TiN(111), with a full layer of NH in the places of the next N, C atom (in CO2; bonded to 2 O, and to N of the surface) of reacted CO2 (turned into CHNO2 (with NH from the slab, on Ti)), coverage 1.08 per nm² by r2SCAN+rVV10 (remark: an idealized termination; other products may be lower) -> shortest bond length C-O 1.23 Å, longest bond length C-O 1.48 Å, bond length C-N (to the surface) 1.30 Å, height above the adsorbate-free surface's top heavy atom 1.5 Å